With r2SCAN meta-GGA, we obtain for Sr4Cu2Zn3 [C2/m] an electronic DOS at the Fermi energy of 0.55 per eV per atom. Calculations on K2CuTaS4 [Fddd] with r2SCAN+rVV10 shifted to the HSE06 gap yield a refractive index along the a axis at 589 nm of 2.40, a refractive index along the b axis at 589 nm of 2.22 and a c-axis refractive index at 589 nm of 2.16.